* gaseous RuCl2Br2, name: dibromodichlororuthenium: ωB97M-V//ωB97X-D3(BJ) Ru 4d share of the orbital emptied by vertical ionization 54 %, Br 4p share of the orbital emptied by vertical ionization 26 %, Cl 3p share of the orbital emptied by vertical ionization 20 %, root-mean-square radius of the orbital emptied by vertical ionization 1.9 Å
* gaseous NbF3Cl2, name: dichlorotrifluoroniobium: ωB97X-D3(BJ) Hirshfeld charge on the Nb atom 0.96 e, least positive Hirshfeld charge on one F atom -0.25 e, most positive Hirshfeld charge on one F atom -0.21 e, Hirshfeld charge on each Cl atom -0.13 e
* P substituting for Co at the Σ9 (221)[1-10] symmetric tilt grain boundary in fluorite CoSi2, Co-site substitution at the site of greatest compression, GB area per solute 1.27 nm²: r2SCAN meta-GGA (remark: not checked against measurements) segregation energy from a substitutional site in bulk CoSi2 (negative if bound) 0.49 eV
* wurtzite GaN with 8.33% Sc on the cation sublattice, zero external stress, single Ga₄₄Sc₄N₄₈ SQS cell, concerted ferroelectric switching via layered hexagonal geometry: r2SCAN meta-GGA spontaneous polarization (half the charge switched along c) 129.8 μC/cm²
* the aqueous oxidation of the Ge-Si bond of Ge(SiH3)3-SiH3 (a cluster model of SiGe) by H2O2, 3 further explicit waters, etchant at 1 mol/L, an alternative to the lowest path found, multistep oxidation: r2SCAN-D4/SMD//B3LYP-D4 (remark: this method missed its lab check; ωB97M-V's barriers for Ge and SiGe are far above those from measured etch rates) Gibbs energy barrier at 25 °C (largest rise from the reactants or any minimum reached first) 88.7 kJ/mol
* NH₂/NH-terminated amorphous Si₃N₄ (4.3 NH₂/nm², 4.3 NH/nm²), inhibitor layer of benzotriazole (bound by benzotriazole + NH2* → C6H4N3* + NH3), surface cell area 1.16 nm²: r2SCAN+rVV10 (remark: this method missed its lab check on layers' densities and losses; one patch of a glass that a learned potential made; the slab has a lower form) saturation coverage (until sites run out or further molecules gain over 0.6 eV less than the first) 3.4 molecules per nm²
* aqueous GeH(SiH₃)(OH)-SiH₃ + OH⁻ reaction (Ge–Si cleavage, SiGe cluster model), 3 extra explicit H2O, [etchant] = 1 M, associative pathway: ωB97M-V/SMD//B3LYP-D4 (remark: this method missed its lab check) Gibbs energy of the product complex relative to the separated reactants (25 °C) -7.3 kJ/mol
* bare Mo(110) as against amorphous Ta₂O₅ with 4.7 × 10¹⁴ OH/cm², initial uptake of MoO2Cl2 after the inhibitor butylphosphonic acid (100 Pa; a full layer wherever it stays), partial pressure of the precursor: 10 Pa: transition-state theory on r2SCAN+rVV10 (no better than guessing on published processes) (remark: this method missed its lab check on sticking probabilities; first steps on ideal surfaces, not a film's selectivity; one patch of a glass that a learned potential made; the slab has a lower form; this approach missed its lab check on selectivity) log10 of the uptake rate on Mo(110) over that on Ta2O5 (250 °C) -13.8
* CHNH₂_ads on rhodium (111): optB88-vdW//rev-vdW-DF2 (remark: the same calculation in rev-vdW-DF2 missed its lab check) formation energy (against CH4(g), NH3(g) and H2(g)) 0.58 eV
* monoclinic hafnia, Niᵢ center, charge +1, spin 1/2, about Ci symmetry, nucleus: O with 4 Hf at 2.14 to 2.28 Å, 2.68 Å from the atom with the most spin, mean of 2 alike: r2SCAN on HSE06 geometries (remark: in a test radical the isotropic part was over 25% off the all-electron value) isotropic ¹⁷O hyperfine coupling a 4.69 MHz, axial ¹⁷O hyperfine coupling b (A∥ = a + 2b) -0.18 MHz
* near-interface Si dangling bond (back bonds: 2 Si, 1 O) in a HfO₂/SiO₂/Si(001) stack, 0.5 Å into the Si from interface 4, the lower (001) face of Si against SiO2, total charge 0, reaction: Si• + H2 → Si-H + H: LC-ωPBE (remark: one path at one site in one model; the released atom ends up bonded, not free; the same calculation in HSE06 missed its lab check) forward barrier 1.00 eV
* gas-phase reaction SiH2(NHtBu)2 + HF → SiHF(NHtBu)2 + H2: PBE0-D3(BJ) magnitude of the transition state's imaginary frequency 912 cm-1, F-H distance in the transition state (breaking bond) 1.228 Å, Si-H distance in the transition state (breaking bond) 1.732 Å, H-H distance in the transition state (forming bond) 0.943 Å, Si-F distance in the transition state (forming bond) 2.046 Å
* clean (111) surface of copper, reaction Hf(MeCp)2Me(OMe) → Hf(MeCp)2(OMe)* + Me* (Hf(MeCp)2Me(OMe) = methoxo(methyl)bis(methylcyclopentadienyl)hafnium) at a full inhibitor layer of acetylacetone (enol) (bound by Hacac → C5H7O2* + ½ H2; 2.7 per nm²), less one molecule per cell,, surface cell area 1.48 nm²: optB88-vdW//r2SCAN+rVV10 (remark: not checked against measurements; a lower path may exist; from a constrained structure, not a true saddle; the inhibitors move aside, over an unknown barrier) transition-state energy (relative to the separated reactants) 0.34 eV, activation barrier (from the adsorbed state) 1.68 eV, shift of the transition-state energy by the inhibitor (inhibited less uninhibited surface, each at its best site) 0.74 eV
* the reaction HCHO* → HCO* + H* on Si-terminated NbSi2(10-12): harmonic transition-state theory on RPBE//rev-vdW-DF2 (remark: the surface itself rearranges) log10 of the forward rate constant in s⁻¹ (200 °C) 2.7, log10 of the forward rate constant in s⁻¹ (300 °C) 4.6, log10 of the forward rate constant in s⁻¹ (400 °C) 5.9, log10 of the backward rate constant in s⁻¹ (300 °C, per site at unit coverages) 6.4, log10 of the reaction probability per collision from the gas (300 °C) -4.1
* wurtzite BeO [P63mc], Zr on Be's site: r2SCAN with HSE06 band edges (remark: an unsure finite-size correction) zero phonon line (hole capture at charge +1) 5.19 eV, relaxation energy (hole capture at charge +1) 1.13 eV, mean phonon energy (hole capture at charge +1) 103 meV, lower bound on the Huang Rhys factor (hole capture at charge +1) 10.9, classical barrier to nonradiative capture (hole capture at charge +1) 3.66 eV, emission width at 300 K (hole capture at charge +1) 0.82 eV
* F⁻-induced Si–Ge bond scission in the SiGe model cluster Si(SiH₃)₂(OH)-GeH₃ in water, 3 extra explicit H2O, [etchant] = 1 M, associative pathway: r2SCAN-D4/SMD//B3LYP-D4 (remark: this method missed its lab check; the change with temperature is unreliable; rough, as its top isn't a saddle; a lower path may exist; ωB97M-V's barriers for Ge and SiGe are far above those from measured etch rates) log10 of the Eyring rate per bond in s⁻¹ (80 °C, 1 mol/L of etchant) 2.2
* AgAuCd2 [Fm-3m], r2SCAN structure: HSE06 + Boltzmann transport with a constant mean free path (remark: not checked against measurements; the lattice has imaginary phonons at 295 K in one or more functionals) transverse orbital magnetoresistance Δρ/ρ (averaged over three axes, with field times mean free path at 100 T nm) 0.62 %, transverse orbital magnetoresistance Δρ/ρ (averaged over three axes, with field times mean free path at 1000 T nm) 22 %, longitudinal orbital magnetoresistance Δρ/ρ (averaged over three axes, with field times mean free path at 100 T nm) 0.32 %, longitudinal orbital magnetoresistance Δρ/ρ (averaged over three axes, with field times mean free path at 1000 T nm) 11 %
* second intermediate in the aqueous cleavage of the Si-O bond of SiF3-OSi(OH)F2 (a cluster model of SiO2) by water, 3 further explicit waters, in pure water, associative path; at this point: adduct: ωB97M-V/SMD//B3LYP-D4 Si-O Wiberg bond order (bond to the leaving group) 0.64, intrinsic atomic orbital charge on the central Si 2.02 e, intrinsic atomic orbital charge on the leaving O -1.03 e
* Al_3 cluster adsorbed on W(110), best structure from the search, no reaction with the substrate: DFT (PBEsol) (remark: the same calculation in r2SCAN+rVV10 missed its lab check; a cluster changed between flat and heaped in this method) binding energy per atom against isolated adatoms (positive if bound) 0.27 eV, energy to detach one atom as an isolated adatom 0.42 eV, energy per atom relative to the bulk metal -0.69 eV, binding energy per atom against free atoms (positive if bound) 4.50 eV
* amorphous InGaZnO₄ containing an O_i defect, site with a peroxo group for q = 0, binding Ga (1.94 Å) and In (2.21 Å) through one O, In (2.10 Å) and Zn (2.17 Å) through the other: HSE06 (relaxed in HSE06) (remark: a learned potential made the glass; not checked against measurements, and a related check on crystals missed; one site in one model) transition level below conduction band (0/-1) 1.00 eV, transition level below conduction band (-1/-2) 1.57 eV, transition level above valence band (0/-2) 1.11 eV, transition level above valence band (0/-1) 1.40 eV, transition level above valence band (-1/-2) 0.82 eV
* gas-phase reaction Al(OSiMe3)3 → Al(OSiMe3)2 + OSiMe3: PBE0-D3(BJ) (remark: not checked against measurements) bond dissociation enthalpy at 298 K 536.6 kJ/mol, reaction entropy at 298 K and 1 bar 202 J/(mol K)
* one Pd atom on free-standing pristine monolayer h-BN, at 6% biaxial tension: HSE06+rVV10 on r2SCAN+rVV10 geometries (remark: not checked against measurements) barrier to pass through the sheet from where it lands 4.02 eV
* the gas-phase reaction Si(CH3)3(NHSi(CH3)3) + SiCl(OSiH3)3 → SiCl(CH3)3 + Si(CH3)3(NHSi(OSiH3)3), second reactant: a molecular model of a chloride; surface modeled: silica: ωB97X-D3(BJ) Si-N distance (reacting bond in the first reactant) 1.73 Å, Si-N Mayer bond order (reacting bond in the first reactant) 1.08, Hirshfeld charge on the Si at the reaction site in the first reactant 0.42 e, Si-Cl distance (reacting bond in the second reactant) 2.06 Å, Si-Cl Mayer bond order (reacting bond in the second reactant) 1.12, Hirshfeld charge on the Si at the reaction site in the second reactant 0.57 e
* amorphous indium gallium oxide with an atomic In:Ga ratio of 2:1, Ga atom (bonded to 4 O at 1.81 to 1.88 Å) (the higher in coupling of 2 such), undefected host, quenched structure no. 2: r2SCAN with semicore states (remark: such values missed their lab check; a learned potential made the glass) quadrupole coupling C_Q of ⁷¹Ga 33.1 MHz